Task: estimate the DFT-HSE06 result for cubic perovskite KMgF<sub>3</sub> (Pm-3m, #221).
Answer: theoretical widest band gap in the vicinity of the Fermi level 9.182 eV and theoretical electronic gap between occupied and empty levels 9.182 eV

Task: estimate the rev-vdW-DF2 result for Se substituting for F in Ta<sub>2</sub>F (Fmmm, #69) (1/12 substitution) (remark: doubtful: it includes the strain energy of another functional's geometry).
Answer: substitution energy E<sub>sub</sub> 2.59 eV

Q: What does rSCAN give for P substituting for Se (next to 3 Hg and 1 Zn) in HgZn<sub>5</sub>Se<sub>2</sub>Te<sub>4</sub> (P3m1, #156) (1/6 substitution)?
A: The theoretical widest band gap in the vicinity of the Fermi level is 0.833 eV and the theoretical electronic gap between occupied and empty levels is 0.000 eV.

Task: estimate the DFT-PBEsol result for P substituting for Si (site 7 of 11) in SnSi<sub>11</sub> (P3m1, #156) (1/44 substitution) (remark: doubtful: it includes the strain energy of another functional's geometry).
Answer: substitution energy E<sub>sub</sub> 0.22 eV

Q: What does DFT (LDA) give for the (110) surface of NbNiSi (F-43m) (9.8 Å film)?
A: The DOS near E<sub>F</sub> (about ±0.2 eV) is 0.428 states/eV per atom.

Task: estimate the DFT-PBEsol result for the (010) surface of ordered TaAs<sub>0.5</sub>P<sub>0.5</sub> (Imm2, #44) (6.8 Å slab).
Answer: work function φ 4.83 eV

Q: What does PBE+D3(BJ) give for a sheet of TlGaSeTe (R3m) (2 layers)?
A: The work function φ is 4.50 eV.

Task: estimate the DFT-PBEsol result for a film, in (110) orientation, of Nb (about 9 Å thick, with tantalum in place of the outermost niobium).
Answer: work function φ 4.83 eV

Q: What does DFT (LDA) give for B<sub>4</sub>P<sub>3</sub>N (Cm, #8)?
A: The effective mass of electrons is 0.58 m₀.

Experiment gives Ta2O5 (phase not stated) a band gap of 4.0 eV.
Q: What does DFT-PBEsol give for Ta2O5 (Cmmm)?
A: The theoretical bandgap is 2.07 eV.

Q: What does SCAN give for Si<sub>5</sub>C<sub>7</sub> (P1, #1)?
A: The harmonic mean of the directional hole effective masses is 0.361 m₀ and the alloy formation energy referenced to the P43212 phases of silicon and carbon is 111.1 meV/atom.

Task: estimate the PW91 result for the (10-10) surface of TiCrSb<sub>2</sub> (P-3m1, #164) (10.5 Å slab).
Answer: theoretical bandgap 0.00 eV

Task: estimate the DFT-r2SCAN result for the neutral Ni self-interstitial in millerite (NiS) (R3m, #160) (30-atom host supercell, Ni-rich regime) (remark: doubtful: it includes the strain energy of another functional's geometry).
Answer: ΔE<sub>f</sub> 1.13 eV

Q: What does PBE+D3(BJ) give for Sb substituting for W in MoWS4 (P-3m1) (1 in 8)?
A: The a-axis lattice constant is 3.187 angstrom, the unit cell dimension c is 24.07 angstrom, the average nearest-neighbor distance at the 6-coordinate dopant site is 2.522 angstrom and the volumetric strain based on volume per atom is 1.740 %.

Q: What does DFT-PBE give for a neutral vacant Au site in AuGaO<sub>2</sub> (P6<sub>3</sub>/mmc, #194) (32-atom supercell, referenced to the pure elements)?
A: The ΔE<sub>f</sub> is 0.04 eV.

Q: What does SCAN give for In<sub>2</sub>Ga<sub>2</sub>AsSc<sub>3</sub>N<sub>8</sub> (Pm, #6)?
A: The DOS near E<sub>F</sub> (about ±0.4 eV) is 0.042 states/eV per atom.